Computed values

crystal	space group	case	experimental value	functional	calculated band gap [eV]
LiB	R-3m	-	-	r2SCAN+rVV10	0.0
CdAl4O7	C2/c	-	-	HSE06	4.9
Ga4SiO8	C2/m	start: r²SCAN	-	GW (G₀W₀@r2SCAN)	5.7
AsN9	P21/c	-	-	G0W0 with spin-orbit coupling	5.8
wurtzite CdS	P63mc	-	band gap 2.4 eV (295 K)	HSE06	2.2
BaAu2SiSe4	C2221	-	-	HSE06	1.6
HgP	C2/m	-	-	G0W0 with spin-orbit coupling	0.8
CaPt3P	P4/nmm	-	band gap 0 eV (antiperovskite-based tetragonal, a metal, no gap)	r2SCAN	0.0
GSO (Gd2SiO5)	-	-	band gap 5.95 eV (monoclinic, single crystal)	HSE06	6.5
La3BiO6	R-3	start: r²SCAN	-	GW (G₀W₀@r2SCAN)	4.5
CaCd7O8	P-6m2	-	-	HSE06	1.3
Rb3Y(BO3)2	Pnnm	-	-	HSE06	4.8